Computed values

| Compound | Symmetry | System | Functional | Theoretical minimum direct band gap [eV] |
|---|---|---|---|---|
| orthorhombic Ag3AsS4(100) surface | No. 31 | 7.7 Å film | HSE06 | 2.679 |
| trigonal Zn3MgSe3Te(11-20) surface | No. 156 | 8.2 Å film | HSE06 | 2.837 |